DFT results

Q: What does RPBE give for a supported Ru_2 cluster on θ-TaN(0001) terminated by a complete NH layer at the next N positions (not reacted with the substrate) (remark: the same calculation in r2SCAN+rVV10 missed its lab check; rests on an intact structure that is metastable against reacting with the surface; an idealized termination; the flat form isn't level)?
A: The energy of the heaped or upright form less the flat-lying form is -0.77 eV.

Task: estimate the GGA-PBEsol result for an adsorbed ruthenium cluster of 3 atoms on clean AlN(10-10) (not reacted with the substrate) (remark: the same calculation in r2SCAN+rVV10 missed its lab check; the flat form isn't level).
Answer: energy of the heaped or upright form less the flat-lying form 0.68 eV

Q: What does GGA-PBEsol give for a cluster of 4 Ru atoms on a MoS2 monolayer (not reacted with the substrate) (remark: the same calculation in r2SCAN+rVV10 missed its lab check)?
A: The energy of the heaped or upright form less the flat-lying form is -1.14 eV.

Task: estimate the r2SCAN+rVV10 result for Al_3 on TiN(111) with the next N plane completely substituted by O (not reacted with the substrate) (remark: this method missed its lab check; an idealized termination).
Answer: energy of the heaped or upright form less the flat-lying form 0.37 eV

Q: What does GGA-PBEsol give for a 6-atom Ru cluster on clean beta-phase Si3N4(0001) (not reacted with the substrate) (remark: the same calculation in r2SCAN+rVV10 missed its lab check; the surface is metastable, as it has a lower form)?
A: The energy of the heaped or upright form less the flat-lying form is 0.81 eV.

Task: estimate the r2SCAN+rVV10 result for a 5-atom Al cluster on the bare m-HfO2(-111) surface (not reacted with the substrate) (remark: this method missed its lab check; the flat form isn't level).
Answer: energy of the heaped or upright form less the flat-lying form -0.34 eV

Q: What does HSE06+D3(BJ)//r2SCAN+rVV10 give for a 2-atom iridium cluster adsorbed on the α-cristobalite SiO2(101) surface bearing 2.4 trimethylsiloxy and 2.4 OH groups per nm² (not reacted with the substrate) (remark: the same calculation in r2SCAN+rVV10 missed its lab check; may include a change of the surface itself; an atom lies within the surface; rests on an intact structure that is metastable against reacting with the surface)?
A: The energy of the heaped or upright form less the flat-lying form is 0.02 eV.

Task: estimate the rev-vdW-DF2 result for a 6-atom Mo cluster on monolayer WSe2 (unreacted with the surface) (remark: the same calculation in r2SCAN+rVV10 missed its lab check).
Answer: energy of the heaped or upright form less the flat-lying form -2.03 eV